Calculated properties

Q: What does GGA-PBEsol give for a (100)-cut slab of Co₃Si (~8 Å thick, outermost Co replaced by Rh)?
A: The net magnetic moment is 0.3 μB/atom.

Task: estimate the HSE06 hybrid DFT result for a (110)-cut slab of MnCo₂Al (~10 Å thick) (remark: doubtful: the cells may be in different spin or electronic states, so their differences needn't come from the stated change).
Answer: net magnetic moment 1.5 μB/atom